* Cu3Ge [I4/mmm]: r2SCAN meta-GGA resistivity times mean free path, ρλ (in the basal plane) 8.595 10⁻¹⁶ Ω m²
* CaScCu$_{2}$Si$_{2}$ (calcium scandium copper silicide) [P$\bar{3}$m1]: DFT (PBEsol) resistivity times mean free path, ρλ (in the basal plane) 16.70 10⁻¹⁶ Ω m², resistivity times mean free path, ρλ (along c) 21.58 10⁻¹⁶ Ω m², Poisson's ratio (Hill average) 0.226, longitudinal speed of sound in a polycrystal 6.072 km/s, transverse speed of sound in a polycrystal 3.612 km/s, elastic Debye temperature 461.8 K
* LaCoGa3 [I4mm]: DFT (PBEsol) resistivity times mean free path, ρλ (in the basal plane) 9.648 10⁻¹⁶ Ω m², resistivity times mean free path, ρλ (along c) 18.92 10⁻¹⁶ Ω m², Poisson's ratio (Hill average) 0.331, longitudinal speed of sound in a polycrystal 4.341 km/s, transverse speed of sound in a polycrystal 2.181 km/s, elastic Debye temperature 276.5 K
* Sc$_{2}$InN (scandium indium nitride) [R$\bar{3}$m]: r2SCAN meta-GGA resistivity times mean free path, ρλ (in the basal plane) 10.55 10⁻¹⁶ Ω m², resistivity times mean free path, ρλ (along c) 27.11 10⁻¹⁶ Ω m²
* Y$_{2}$HfAs$_{3}$ (yttrium hafnium arsenide) [P$\bar{3}$m1]: DFT (PBEsol) resistivity times mean free path, ρλ (in the basal plane) 19.32 10⁻¹⁶ Ω m², resistivity times mean free path, ρλ (along c) 37.30 10⁻¹⁶ Ω m², Poisson's ratio (Hill average) 0.237, longitudinal speed of sound in a polycrystal 4.997 km/s, transverse speed of sound in a polycrystal 2.935 km/s, elastic Debye temperature 345.7 K
* YRuIrGa2 [I-4m2]: DFT (PBEsol) resistivity times mean free path, ρλ (in the basal plane) 22.13 10⁻¹⁶ Ω m², resistivity times mean free path, ρλ (along c) 40.10 10⁻¹⁶ Ω m², Poisson's ratio (Hill average) 0.393, longitudinal speed of sound in a polycrystal 4.292 km/s, transverse speed of sound in a polycrystal 1.800 km/s, elastic Debye temperature 233.5 K
* Sc$_{2}$GeS [R$\bar{3}$m]: r2SCAN meta-GGA resistivity times mean free path, ρλ (in the basal plane) 31.06 10⁻¹⁶ Ω m², resistivity times mean free path, ρλ (along c) 43.78 10⁻¹⁶ Ω m²
* Hf$_{2}$GaC (hafnium gallium carbide) [R$\bar{3}$m], at the lattice parameters of Ti$_{2}$GaC: r2SCAN meta-GGA resistivity times mean free path, ρλ (in the basal plane) 11.47 10⁻¹⁶ Ω m², resistivity times mean free path, ρλ (along c) 20.40 10⁻¹⁶ Ω m²
* TaZnGa2 [P4/mmm]: r2SCAN meta-GGA resistivity times mean free path, ρλ (in the basal plane) 8.950 10⁻¹⁶ Ω m², resistivity times mean free path, ρλ (along c) 8.973 10⁻¹⁶ Ω m²
* YHfCu$_{2}$ intermetallic [P4/mmm], at the lattice parameters of YHfZn$_{2}$: DFT (PBEsol) resistivity times mean free path, ρλ (in the basal plane) 10.86 10⁻¹⁶ Ω m², resistivity times mean free path, ρλ (along c) 15.50 10⁻¹⁶ Ω m²
* bcc niobium, +1.5% uniaxial deformation along [001]: DFT (PBEsol) resistivity times mean free path, ρλ (in the basal plane) 3.816 10⁻¹⁶ Ω m², resistivity times mean free path, ρλ (along c) 3.910 10⁻¹⁶ Ω m², energy relative to the unstrained cell 2.215 meV/atom, uniaxial stress, positive in tension 2.504 GPa
* MoCuNi$_{2}$ intermetallic [I4/mmm]: DFT (PBEsol) resistivity times mean free path, ρλ (in the basal plane) 8.666 10⁻¹⁶ Ω m², resistivity times mean free path, ρλ (along c) 11.14 10⁻¹⁶ Ω m², Poisson's ratio (Hill average) 0.363, longitudinal speed of sound in a polycrystal 5.856 km/s, transverse speed of sound in a polycrystal 2.717 km/s, elastic Debye temperature 400.8 K
* RuIr2 [P-3m1]: r2SCAN meta-GGA resistivity times mean free path, ρλ (in the basal plane) 3.785 10⁻¹⁶ Ω m², resistivity times mean free path, ρλ (along c) 5.036 10⁻¹⁶ Ω m²
* WTaCu2 [P-6m2]: r2SCAN meta-GGA resistivity times mean free path, ρλ (in the basal plane) 6.689 10⁻¹⁶ Ω m², resistivity times mean free path, ρλ (along c) 13.81 10⁻¹⁶ Ω m²
* SrRuRhP2 [I-4m2]: DFT (PBEsol) resistivity times mean free path, ρλ (in the basal plane) 17.10 10⁻¹⁶ Ω m², resistivity times mean free path, ρλ (along c) 22.09 10⁻¹⁶ Ω m², Poisson's ratio (Hill average) 0.275, longitudinal speed of sound in a polycrystal 5.010 km/s, transverse speed of sound in a polycrystal 2.790 km/s, elastic Debye temperature 353.3 K
* Ta2VPt [P4/mmm]: r2SCAN meta-GGA resistivity times mean free path, ρλ (in the basal plane) 8.142 10⁻¹⁶ Ω m², resistivity times mean free path, ρλ (along c) 11.16 10⁻¹⁶ Ω m²